Simulation summary

crystal	symmetry	system	theory	result
Au1 Ca2 Ga1	Fm-3m, #225	-	HSE06	formation energy from the elements -0.54 eV per atom
ordered Sr1.5Ca0.5SO	P4/mmm, #123	-	SG4	average electron effective mass 0.40 mₑ
ScZr2Al6	P6/mmm	-	PET-OMat-S (machine-learned potential)	K_0 98 GPa
Al1 F6 Rb2	P-3m1, #164	-	HSE06	DOS within ~0.2 eV of E_F 1.117 states/eV per atom
Mn2CSb	P63/mmc	on the lattice of Nb2CSb	LAK	DOS within ~0.2 eV of E_F 0.668 states/eV per atom; DOS spin polarization near E_F -5.97 %; maximum local spin moment 3.813 μ_B
Ca1 Ga1 Li1 Ni1	R3m, #160	-	PBEsol	formation energy from the elements -0.30 eV per atom
ordered LaSe0.75S0.25	Pm-3m, #221	using the Y4Se3S cell parameters	r²SCAN	bulk resistivity at room temperature 12.6 micro-ohm cm
Ag1 Cu1 F6	R-3, #148	+2.4% equibiaxial strain in (11-20), other strain components zero	HSE06	lowest zone-center optical phonon frequency (negative if imaginary) 99.72 1/cm